{"compound": "oxygen grain-boundary diffusion along the CSL Σ5 (310)[001] symmetric tilt boundary in face-centred cubic silver", "method": "RPBE", "remark": "the same calculation in r2SCAN missed its lab check", "segregation energy, E_seg, with respect to the most stable bulk site in Ag (negative for attraction) [eV]": -0.61}